Task: estimate the DFT (r2SCAN) result for an O atom (bonded to 1 In and 3 Zn; 3.54 Å from the defect) at interstitial H (charge -1; as a hydroxyl; nearest metals Zn at 2.3 Å, In at 2.4 Å, Zn at 2.4 Å, Zn at 2.5 Å and Zn at 2.8 Å) in amorphous InGaZnO4 (a-InGaZnO4) (remark: such values missed their lab check; a learned potential made the glass; it may ionize in a larger cell; metals trap two of the electrons, and in HSE06 such forms are almost never as stable as charge +1; includes a lasting rearrangement of the glass).
Answer: ¹⁷O quadrupole coupling constant (C_Q) -2.84 MHz and EFG asymmetry parameter η 0.86